chalcopyrite ZnGeP2 (I-42d) by the RPA on a second structure type (on r2SCAN's orbitals) -> relative energy of the α-NaFeO$_{2}$ structure type in the random-phase approximation 414 meV/atom, absolute RPA energy difference from the α-NaFeO$_{2}$-type structure 414 meV/atom
CuGeTe$_{2}$ (I$\bar{4}$2d, No. 122), type: NaFeO2 by the RPA on a second structure type (on r2SCAN's orbitals) -> relative energy of the α-NaFeO$_{2}$ structure type in the random-phase approximation -63 meV/atom, absolute RPA energy difference from the α-NaFeO$_{2}$-type structure 63 meV/atom